Simulation summary

C10H10N4O4S2 (No. 14)
functional: r²SCAN+rVV10
energy separation between the two highest valence bands: 0.00 eV

EuHfB2O6 (No. 148)
functional: r2SCAN
effective mass of electrons: 1.30 m₀

AlZn3Pd3 (No. 166)
functional: r2SCAN
imaginary dielectric function ε_2 (interband only) at 0.5 eV: 141
imaginary dielectric function ε_2 (interband only) at 0.75 eV: 108
imaginary dielectric function ε_2 (interband only) at 1 eV: 38
imaginary dielectric function ε_2 (interband only) at 1.25 eV: 23
imaginary dielectric function ε_2 (interband only) at 1.5 eV: 15
imaginary dielectric function ε_2 (interband only) at 2 eV: 7.3

Al8Sr (No. 139)
functional: r2SCAN
cell volume per atom: 19 Å³ per atom

OsLiCl6 (No. 12)
functional: r²SCAN+rVV10
mean atoms-in-molecules (AIM) charge on Li: 0.91 e
mean atoms-in-molecules (AIM) charge on Os: 1.72 e
mean atoms-in-molecules (AIM) charge on Cl: -0.44 e

CeCaLi6O6 (No. 163)
functional: r2SCAN
r2SCAN band gap before spin-orbit correction: 2.79 eV

SnPbI4 (No. 12)
functional: r²SCAN+rVV10
cell volume per atom: 41 Å³ per atom

VU3Tl3S8 (No. 166)
functional: r²SCAN+rVV10
calculated band gap in the presence of spin-orbit coupling: 0.00 eV

NiCoHf4 (No. 97)
functional: r2SCAN
V_zz at the Hf nucleus: -16.9 ×10²¹ V/m²
EFG asymmetry parameter η at the Hf site: 0.96
Hf quadrupolar coupling constant C_Q (absolute value): 1376 MHz
highest nuclear quadrupole resonance frequency of hafnium: 266 MHz
V_zz at the Co nucleus: -1.09 ×10²¹ V/m²
EFG asymmetry parameter η at the Co site: 0.00

Ga5MgSc4 (No. 123)
functional: r2SCAN
shear modulus G: 27.9 GPa
E-modulus: 74.6 GPa
Poisson's coefficient ν: 0.34
crystallographic density D_x: 4.93 g/cm³
hydrostatic bulk modulus: 76.0 GPa
universal anisotropic index: 5.9

zinc zirconate (ZnZrO3) (No. 167)
functional: r2SCAN
rate of change of the band gap with pressure: 17.1 meV/GPa
calculated band gap volume deformation potential: -3.20 eV
hydrostatic bulk modulus: 187 GPa

Pb2IO7P (No. 14)
functional: r2SCAN
E_hull: 0.0 meV/atom
atomisation energy per atom: 4.22 eV/atom
crystallographic density D_x: 6.84 g/cm³
energy of formation including the spin-orbit interaction: -1.402 eV/atom